PtPd2Ni6 [C2/m], in the PtPd2Cu6 lattice / PBEsol / mean distance to the nearest neighbour: 2.547 Å / mean distance from the Ni site to its 12 nearest neighbours: 2.605 Å